- Ag2CuIn4 [C2/m, #12], under 2 GPa pressure: r2SCAN meta-GGA distance from Cu to its farthest first-shell neighbor 2.692 Å, volume strain ε_V -2.723 %
- ordered MgTe0.2Se0.8 [Immm, #71]: DFT-LDA calculated smallest valence-to-conduction band gap at the same k-point 0.798 eV
- NbSnPtTe6 [R3], +2% biaxial strain in the (0001) plane: HISS calculated bandgap energy 0.00 eV
- NaTbSe2 [R-3m, #166]: WC magnetic moment per atom 1.50 μ_B/atom